DFT results

formula	symmetry	functional	remark	result
ZnBe2Te3 (zinc beryllium telluride)	Cc, monoclinic	DD-RSH-CAM with spin-orbit coupling	-	theoretical DD-RSH-CAM minimum direct gap minus fundamental gap 0.55 eV
Ba24Ge7O36(NO4)	I-4m2, tetragonal	r2SCAN meta-GGA	the magnetic order is undecided	maximum atomic magnetic moment μ_max 0.15 Bohr magnetons; magnetisation μ_0M 0.01 T
SrNiTeO6	P312, trigonal	r2SCAN meta-GGA	-	bulk elastic modulus 112 GPa
BiInO4 (bismuth indium oxide)	P2/c, monoclinic	HSE06+D3	-	formation enthalpy -1.17 eV per atom